* actinium bromide (AcBr$_{3}$) (R$\bar{3}$c): DFT (r2SCAN) calculated E$_{gap}$ 5.04 eV
* ordered PtSe$_{0.5}$S$_{0.5}$ (P$\bar{4}$m2): hybrid DFT (HSE06) calculated E$_{gap}$ 1.43 eV
* AgGa$_{2}$Si$_{2}$AsP$_{4}$ (P1): hybrid DFT (HSE06) calculated E$_{gap}$ 1.89 eV
* BaLa$_{4}$Si$_{3}$O$_{13}$ (P2$_{1}$/m): DD-r2SCANH with spin-orbit coupling calculated E$_{gap}$ 7.54 eV